| crystal | symmetry | functional | result | experiment |
|---|---|---|---|---|
| intermetallic RuPt<sub>2</sub>Zn | I-4m2 | r2SCAN | calculated density 16.09 g/cm³; mean nearest-neighbor separation 2.712 Å; a 3.908 Å; lattice parameter c 7.522 Å; average Ru-site bond length (12 nearest neighbors) 2.729 Å | - |
| Li5NI2 | Immm | PBEsol | calculated density 3.185 g/cm³; mean nearest-neighbor separation 2.155 Å; a 4.035 Å; b lattice parameter 6.393 Å; lattice parameter c 12.23 Å; average I-site bond length (6 nearest neighbors) 2.884 Å | - |
| Ga<sub>3</sub>AlN<sub>3</sub>Sb | R3m | r2SCAN | calculated density 5.611 g/cm³; mean nearest-neighbor separation 2.053 Å; a 6.901 Å; lattice parameter c 8.610 Å; average Sb-site bond length (4 nearest neighbors) 2.418 Å | - |
| intermetallic Cs<sub>2</sub>K<sub>2</sub>BeBi<sub>2</sub> | R3m | HSE06 | calculated density 3.760 g/cm³; mean nearest-neighbor separation 3.153 Å; a 6.304 Å; lattice parameter c 29.67 Å; mean bond length at the Cs site for 11-fold coordination 4.160 Å; mean bond length at the K site for 11-fold coordination 4.168 Å | - |
| Pb<sub>3</sub>ZnSeTe<sub>3</sub> | Pm | r2SCAN | calculated density 6.740 g/cm³; mean nearest-neighbor separation 2.754 Å; a 7.072 Å; b lattice parameter 4.474 Å; lattice parameter c 8.945 Å; interaxial angle β in the conventional cell 90.25 deg | - |
| PdCuSbO | P4/nmm | r2SCAN | calculated density 7.026 g/cm³; mean nearest-neighbor separation 2.312 Å; a 3.928 Å; lattice parameter c 9.426 Å; average Sb-site bond length (5 nearest neighbors) 2.662 Å | - |
| B₂CuTi₂ | P4/mbm | r2SCAN | calculated density 5.607 g/cm³; mean nearest-neighbor separation 2.095 Å; a 5.757 Å; lattice parameter c 3.232 Å; average Cu-site bond length (12 nearest neighbors) 2.558 Å | - |
| intermetallic Nb<sub>2</sub>IrCu | P4/mmm | r2SCAN | calculated density 11.86 g/cm³; mean nearest-neighbor separation 2.779 Å; a 2.827 Å; lattice parameter c 7.733 Å; average Cu-site bond length (12 nearest neighbors) 2.799 Å | - |
| intermetallic AgMg<sub>4</sub>Zn | Cmmm | r2SCAN | calculated density 3.874 g/cm³; mean nearest-neighbor separation 2.830 Å; b lattice parameter 10.89 Å; lattice parameter c 4.615 Å; mean bond length at the Zn site for 12-fold coordination 2.975 Å; mean bond length at the Mg site for 12-fold coordination 3.086 Å | - |
| zirconium tin sulfide (ZrSn<sub>3</sub>S<sub>8</sub>) | R-3m | r2SCAN+D3(BJ) | calculated density 4.183 g/cm³; mean nearest-neighbor separation 2.570 Å; a 7.340 Å; lattice parameter c 17.96 Å; average S-site bond length (3 nearest neighbors) 2.573 Å | - |
| yttrium tantalum nitride (Y<sub>3</sub>TaN<sub>4</sub>) | Cmmm | PBEsol | calculated density 8.081 g/cm³; mean nearest-neighbor separation 2.277 Å; a 6.681 Å; b lattice parameter 9.372 Å; lattice parameter c 3.306 Å; average Y-site bond length (6 nearest neighbors) 2.393 Å | - |
| Hg<sub>3</sub>S<sub>2</sub>Se | Immm | PBEsol | calculated density 9.764 g/cm³; mean nearest-neighbor separation 2.715 Å; a 3.884 Å; b lattice parameter 5.579 Å; lattice parameter c 11.70 Å; average Hg-site bond length (6 nearest neighbors) 2.765 Å | - |
| Li<sub>3</sub>Lu<sub>2</sub>ScPt<sub>3</sub>Pb<sub>3</sub> | Imm2 | r2SCAN | calculated density 12.09 g/cm³; mean nearest-neighbor separation 2.850 Å; a 4.719 Å; b lattice parameter 14.15 Å; lattice parameter c 6.670 Å; mean first-shell distance ⟨R⟩ for the Pb site 2.978 Å | - |
| SiCO<sub>4</sub> | C222<sub>1</sub> | PBEsol | calculated density 2.825 g/cm³; mean nearest-neighbor separation 1.426 Å; a 6.262 Å; b lattice parameter 6.267 Å; lattice parameter c 6.237 Å; mean bond length at the Si site for 4-fold coordination 1.634 Å | - |
| intermetallic NbPt<sub>2</sub>Zn<sub>3</sub> | P4/mmm | r2SCAN | calculated density 12.75 g/cm³; mean nearest-neighbor separation 2.669 Å; a 2.888 Å; lattice parameter c 10.61 Å; average Pt-site bond length (8 nearest neighbors) 2.644 Å | - |
| MoPt3 | Pmmn | PBEsol | calculated density 18.91 g/cm³; mean nearest-neighbor separation 2.718 Å; a 4.538 Å; b lattice parameter 5.464 Å; lattice parameter c 4.826 Å; average Pt-site bond length (12 nearest neighbors) 2.768 Å | - |
| intermetallic AlCu | Cmcm | r2SCAN | calculated density 5.645 g/cm³; mean nearest-neighbor separation 2.473 Å; a 2.830 Å; b lattice parameter 9.431 Å; lattice parameter c 3.991 Å; average Al-site bond length (7 nearest neighbors) 2.579 Å | AlCu (body-centered orthorhombic): density = 5.13 g/cm³ |
| Cd<sub>3</sub>Zn<sub>3</sub>S<sub>5</sub>Se | P3m1 | r2SCAN | calculated density 4.662 g/cm³; mean nearest-neighbor separation 2.406 Å; a 4.003 Å; lattice parameter c 19.83 Å; average Cd-site bond length (4 nearest neighbors) 2.524 Å | - |
| K2BaSrI6 | C2/m | r2SCAN | calculated density 3.815 g/cm³; mean nearest-neighbor separation 3.380 Å; a 15.65 Å; b lattice parameter 4.827 Å; lattice parameter c 12.28 Å; interaxial angle β in the conventional cell 92.89 deg | - |
| Ga3PAsSb | Imm2 | r2SCAN | calculated density 5.080 g/cm³; mean nearest-neighbor separation 2.463 Å; a 4.067 Å; b lattice parameter 4.069 Å; lattice parameter c 17.26 Å; average Ga-site bond length (4 nearest neighbors) 2.493 Å | - |
| calcium zinc phosphide (Ca<sub>3</sub>Zn<sub>2</sub>P<sub>4</sub>) | C2/m | r2SCAN | calculated density 3.408 g/cm³; mean nearest-neighbor separation 2.557 Å; a 15.06 Å; b lattice parameter 4.042 Å; lattice parameter c 6.516 Å; interaxial angle β in the conventional cell 112.9 deg | - |
| In3AlAs3P | Pmm2 | HSE06 | calculated density 4.967 g/cm³; mean nearest-neighbor separation 2.522 Å; a 4.193 Å; b lattice parameter 8.432 Å; lattice parameter c 5.931 Å; mean bond length at the P site for 4-fold coordination 2.506 Å | - |
| zirconium vanadium nitride (ZrV<sub>2</sub>N) | P4/nmm | r2SCAN | calculated density 6.603 g/cm³; mean nearest-neighbor separation 2.211 Å; a 3.205 Å; lattice parameter c 10.14 Å; average Zr-site bond length (5 nearest neighbors) 2.269 Å | - |
| indium oxide (In<sub>2</sub>O<sub>3</sub>) | P-42<sub>1</sub>c | r2SCAN | calculated density 6.015 g/cm³; mean nearest-neighbor separation 2.073 Å; a 7.328 Å; lattice parameter c 5.708 Å; average In-site bond length (5 nearest neighbors) 2.131 Å | In2O3 (bixbyite, Ia-3): density = 7.17 g/cm³ (theoretical (X-ray) density) |
| CuAl<sub>2</sub>SeTe<sub>3</sub> | P1 | PBEsol | calculated density 5.102 g/cm³; mean nearest-neighbor separation 2.458 Å; a 5.692 Å; b lattice parameter 5.798 Å; lattice parameter c 6.889 Å; average Cu-site bond length (4 nearest neighbors) 2.502 Å | - |
| intermetallic TiCu<sub>2</sub>Al | F-43m | r2SCAN | calculated density 6.231 g/cm³; mean nearest-neighbor separation 2.595 Å; a 5.993 Å; average Al-site bond length (8 nearest neighbors) 2.595 Å | - |
| Ga<sub>2</sub>AlPSb<sub>2</sub> | I-4m2 | r2SCAN | calculated density 4.691 g/cm³; mean nearest-neighbor separation 2.538 Å; a 4.183 Å; lattice parameter c 17.84 Å; average Sb-site bond length (4 nearest neighbors) 2.628 Å | - |
| PtCu2Zn3 | P4/mmm | r2SCAN | calculated density 11.01 g/cm³; mean nearest-neighbor separation 2.552 Å; a 2.877 Å; lattice parameter c 9.450 Å; average Cu-site bond length (12 nearest neighbors) 2.649 Å | - |
| magnesium lanthanum niobium oxide (Mg<sub>2</sub>LaNbO<sub>6</sub>) | R3 | r2SCAN | calculated density 5.216 g/cm³; mean nearest-neighbor separation 2.020 Å; a 5.389 Å; lattice parameter c 14.29 Å; average La-site bond length (6 nearest neighbors) 2.490 Å | - |
| Zr2AsP | R3m | PBEsol | calculated density 6.341 g/cm³; mean nearest-neighbor separation 2.615 Å; a 3.683 Å; average Zr-site bond length (6 nearest neighbors) 2.669 Å | - |
| BiSbO<sub>3</sub> | Pna2<sub>1</sub> | r2SCAN | calculated density 7.091 g/cm³; mean nearest-neighbor separation 2.017 Å; a 5.542 Å; lattice parameter c 5.058 Å; mean bond length at the Bi site for 5-fold coordination 2.295 Å; mean bond length at the Sb site for 5-fold coordination 2.264 Å | - |
| Si3Ge4 | R-3m | r2SCAN | calculated density 4.128 g/cm³; mean nearest-neighbor separation 2.391 Å; a 3.936 Å; lattice parameter c 67.41 Å; average Si-site bond length (4 nearest neighbors) 2.397 Å | - |